DFT results

Within HSE06, tetragonal Mn5SeTe4 (I-4m2) (spins ferromagnetic) is found to have a net spin moment of 2.50 Bohr magnetons per atom. Within PBEsol, tetragonal YGaSnSi (P4/mmm) is found to have a ΔHf of -0.48 eV per atom. Within r2SCAN, tetragonal SnAs2Se2Te2 (I-4m2) is found to have a volume of 27.0 Å3/atom. Co2Ga3 (P-3m1) was studied in r2SCAN, where its a-axis lattice constant equals 3.988 Å, its lattice parameter c equals 4.843 Å, its density equals 8.139 g cm⁻³, its mean distance to the closest neighbouring atom equals 2.407 Å, its minimum first-shell distance around Ga equals 2.399 Å and its first-shell Ga bond distance (max.) equals 2.893 Å. murdochite-type Mg6MnO8 (+1% uniaxial strain along [001]) was studied in vdW-DF-C09, where its net spin moment equals 0.20 Bohr magnetons per atom. Ag2CuInS4 (I-42m) was studied in r2SCAN-L (remark: doubtful: it includes the strain energy of another functional's geometry), where its ΔHf equals -0.31 eV per atom. Within r2SCAN, cubic Pd3Zn (Fm-3m) is found to have a density of 10.86 g cm⁻³, a mean distance to the closest neighbouring atom of 2.673 Å, an a-axis lattice constant of 6.173 Å and a mean distance between the zinc site and the 8 closest atoms of 2.673 Å. Within vdW-DF, argyrodite Li6PO5Br is found to have a ΔHf of -2.28 eV per atom.